Simulation summary

vacuum-separated ZrO$_{2}$ (001) slab containing 6 cation layers and constructed from the monoclinic structure (space group P21/c), (2×1) surface supercell, unpassivated, 1 Nb_Zr + 1 N_O per 54 Å², dopants in the subsurface (second) cation layer by r²SCAN on r²SCAN+rVV10 geometries (remark: the same calculation in r2SCAN+rVV10 missed its lab check) → E$_{seg}$ relative to the middle of the film (negative means favorable) -0.192 eV per Nb